Simulation summary

Cs2SrZnBi2 (space group P-4m2) was studied in TASK, where its harmonic average of the effective mass of holes over crystal directions equals 0.686 m0.

Y3PdAg2 (space group P4/mmm) (at 1.5 GPa) was studied in DFT-r2SCAN, where its volume per atom equals 22.6 Å³ per atom.

Within MACE-MPA-0 (machine-learned potential), Al₃CoTa₂ (space group R3̄m, no. 166) is found to have a lowest ω_opt(Γ) (< 0 if imaginary) of 95.56 cm-1.

Within HSE12, Al₂GaB₂N₅ (space group Imm2, no. 44) is found to have a calculated Eg (direct) of 4.678 eV.

BiTeBr (space group P21/m) was studied in revTPSS, where its calculated Eg (direct) equals 1.601 eV. Measurements on BiTeBr (P3m1) find a smallest direct gap of 0.59 eV (absorption edge).

K₂NaCsI₄ (space group P2/m, no. 10) was studied in DFT-HSE06, where its formation energy per atom equals -1.62 eV per atom.

Hg2Cd2Se3Te (space group Pm) was studied in DFT-PBEsol, where its lowest ω_opt(Γ) (< 0 if imaginary) equals 20.69 cm-1.

Within DFT (LDA), GaInS₂Se (space group Cmc2₁, no. 36) (-2.25% strain applied along the [010] axis) is found to have a lowest ω_opt(Γ) (< 0 if imaginary) of 41.19 cm-1.

Within PET-OMat-S (machine-learned potential), NiMoGe₂ (space group P4mm, no. 99) is found to have a formation energy per atom of 0.09 eV per atom.

B₂AsP (space group P3m1, no. 156) (1/1 superlattice) was studied in DFT-PBEsol, where its highest Gamma-point phonon wavenumber of the calculated cell equals 761.3 cm-1.

InTlRb₂Br₄ (space group P2/m, no. 10) was studied in rMS-RPBEl, where its conduction-band effective mass equals 0.55 m0.

Within DFT-HSE06, AlGa₅N₆ (space group C222, no. 21) is found to have a calculated band gap of 3.40 eV.

CoRh2Pt (space group I-4m2) was studied in DFT-PBEsol, where its B0 equals 268 GPa.

Hf₂Sc₂O₇ (space group C2/m, no. 12) was studied in SCAN, where its harmonic average of the effective mass of holes over crystal directions equals 1.995 m0.

SnPb₂SeTe₂ (space group Imm2, no. 44) was studied in r²SCAN-L, where its calculated Eg (direct) equals 0.468 eV.

AuCd₅Pd₂ (space group Cmmm, no. 65) was studied in DFT-PBEsol (remark: without LO-TO splitting), where its highest optical phonon frequency at Γ equals 176 cm-1.

Hf2TiGeC4 (space group P3m1) was studied in DFT-r2SCAN (remark: doubtful: two programs disagree under PBEsol), where its harmonic average of the effective mass of holes over crystal directions equals 1.337 m0.

NaLiH₆PtO₆ (space group P3, no. 143) was studied in r²SCAN+D3(BJ) (remark: doubtful), where its harmonic average of the effective mass of holes over crystal directions equals 3.016 m0.

trichromium silicide (space group Fm3̄m, no. 225) was studied in DFT (LDA), where its net spin moment equals 0.00 μB/atom.

Within GFN1-xTB (tight binding), Al₃GaSbAs₃ (space group R3m, no. 160) (remark: without LO-TO splitting) is found to have a highest optical phonon frequency at Γ of 349 cm-1.

Al5As4Sb (space group I-4m2) (+1% uniaxial strain along [001]) was studied in MS1, where its E(ε) − E(0) equals 0.587 meV atom⁻¹ and its longitudinal stress in uniaxial tension (+) or compression (−) equals 0.787 GPa.

GaIn₃Ca₂Te₈ (space group Pm, no. 6) ((010)-plane biaxial strain: +3.6%, cell clamped out of plane) was studied in PET-OMat-S (machine-learned potential) (remark: without LO-TO splitting), where its highest optical phonon frequency at Γ equals 195 cm-1.

Within rMS-RPBEl, Ga₄TeS₃H₄ (space group P1, no. 1) (remark: doubtful: it includes the strain energy of another functional's geometry) is found to have a mixing energy relative to GaSH and GaTeH in the P1 structure of 27.95 meV atom⁻¹.

Ga₂HgPdLa (space group I4̄m2, no. 119) was studied in SevenNet-l3i5 (machine-learned potential), where its Hill shear modulus equals 13.28 GPa, its Young's modulus (Voigt–Reuss–Hill average) equals 37.80 GPa, its C11 equals 97.71 GPa, its C12 equals 68.02 GPa, its C13 equals 73.83 GPa and its C33 equals 117.5 GPa.

Within PET-OMat-S (machine-learned potential), CuHgCdMgO₄ (space group Cm, no. 8) is found to have a Hill shear modulus of 21.92 GPa, a Young's modulus (Voigt–Reuss–Hill average) of 60.19 GPa, a VRH Poisson's ratio of 0.373, a vL (polycrystal) of 3.976 km/s, an aggregate shear-wave velocity VS of 1.790 km/s and a Debye temperature ΘD from the average sound velocity of 248.8 K.

Within DFT-PBEsol, Zn₂Be₂TeS₃ (space group Pm, no. 6) is found to have a ⟨ε∞⟩ of 6.449 and a mean long-wavelength refractive index of 2.539.

Cd₂ZnMn₆V₃ (space group Cmmm, no. 65) was studied in DFT-r2SCAN (remark: doubtful), where its average distance from Cd to its 14 nearest neighbors equals 2.952 angstrom.

Within DFT-HSE06, ZnK₂Cs₂Sb₂ (space group R3̄m, no. 166) is found to have a formation energy per atom of -0.50 eV per atom.

Within r²SCAN+D3(BJ), Zn₂Mg₃Te₅ (space group I4̄m2, no. 119) is found to have a volume per atom of 31.1 Å³ per atom.

ScPt2Zn3 (space group P6/mmm) (-0.5% biaxial strain in the (0001) plane) was studied in DFT-r2SCAN, where its near-Fermi-level density of states (DOS, window half-width ≈ 0.2 eV) equals 0.526 states/eV per atom, its E(ε) − E(0) equals 0.588 meV atom⁻¹ and its half-trace of the in-plane stress tensor (compression negative) equals -1.252 GPa.

LaAl2Si2 (space group P-3m1) was studied in PBEsol+D3, where its volume per atom equals 20.9 Å³ per atom.

Within HISS, SrBa₂B₂O₆ (space group R3̄m, no. 166) is found to have a calculated Eg (direct) of 6.017 eV.